DFT results

Calculations on Oᵢ in bixbyite yttrium oxide (charge -1, spin 1/2, about C1 symmetry, nucleus: Y with 7 O at 2.29 to 2.40 Å, 2.36 Å from the atom with the most spin) with PBEsol on HSE06 geometries (remark: this charge is never the stable one; the isotropic part lacks core polarization) yield an A_iso(⁸⁹Y) of 3.14 MHz and a ⁸⁹Y uniaxial hyperfine constant (A∥ − a_iso)/2 of -0.34 MHz.